Computed values

Task: estimate the r2SCAN+D3(BJ) result for InSb3STe5 (Cm).
Answer: formation energy per atom -0.23 eV per atom

Task: estimate the r2SCAN-L result for Hf2CrN (R-3m).
Answer: DOS near EF (about ±0.2 eV) 0.983 states/eV per atom, mean Fermi speed 2.606 10⁵ m/s, DOS spin polarization near EF -16.91 % and largest local spin magnetic moment μ_spin 3.272 Bohr magnetons